First-principles data

Cd₄TeS₃ (P4̄3m)
functional: DFT-LDA
energy of mixing ΔE_mix (reference states: CdS and CdTe, both in space group F4̄3m): 30.85 meV atom⁻¹